Computed values

formula	system	functional	remark	result
atomic Cl adsorbed on α-cristobalite SiO2(101) with 4.9 Si-H per nm²	coverage 0.61 per nm², reacted: on 1 Si, H came loose from the slab, and in the surface 1 Si-H bond opened	RPBE-D3//r²SCAN+rVV10	not checked against measurements; other products may be lower	reactive adsorption energy from the gas (negative if exothermic) -0.81 eV
the gas-phase reaction Al(CH3O)I2 → Al(CH3O)I + I	-	a collision-limit estimate on ωB97M(2)//PBE0-D3(BJ) with Lindemann falloff	not checked against measurements	log10 of an upper bound on the rate constant in s⁻¹ (300 °C, in 100 Pa of N2) -13.8